Calculated properties

formula  system  theory  remark  result
interstitial oxygen in amorphous indium gallium zinc oxide (In:Ga:Zn = 1:2:1)  at a site where it rests at charge 0 as a peroxide ion, with O bonded to In at 2.14 Å, In at 2.20 Å, and O bonded to Zn at 2.01 Å, Zn at 2.21 Å, In at 2.25 Å  r2SCAN meta-GGA  a learned potential made the glass; not checked against measurements, and a related check on crystals missed; a single hole may be bound too weakly; one site in one model  effective correlation energy U -0.61 eV
ZrO2 (polar orthorhombic Pca2₁) doped with Ca on 9.38% of the cation sublattice and charge-balanced by vacancies on 4.69% of O sites  stress-free, one quasi-random Zr29Ca3O61 cell, uniform polarization reversal with oxygen crossing the cation planes, through Pbcm  r²SCAN+rVV10  the polar phase is strongly distorted; includes an atom's hop to another site  mean travel of the anions relative to the cations 0.818 Å; effective charge of an anion over its travel -1.98 e
stack of monoclinic HfO2(001) between Ti3AlC(001) electrodes  interface 1  r2SCAN meta-GGA  one small model of the interface; the same calculation in HSE06 failed its lab check on electron barriers  hole barrier from the Fermi level to the oxide's VBM 4.02 eV
bare Cu(111)  reaction Hf(NEtMe)4 → C12H31HfN4* + H* (by C-H scission; Hf(NEtMe)4 = tetrakis(ethylmethylamido)hafnium) at a full inhibitor layer of ethanol (bound by EtOH → C2H5O* + ½ H2; 4.7 per nm²), less one molecule per cell,, 1.48 nm² cell, gas at 10 Pa  transition-state theory on optB88-vdW//r²SCAN+rVV10  not checked against measurements; a product has no bond to the surface, and might desorb; assumes that the H is carried off; with estimated vibrations  log10 of the net rate per site in s⁻¹, ignoring competing reactions (150 °C) -4.8; log10 of the net rate per site in s⁻¹, ignoring competing reactions (250 °C) -4.7; log10 of the net rate per site in s⁻¹, ignoring competing reactions (350 °C) -4.6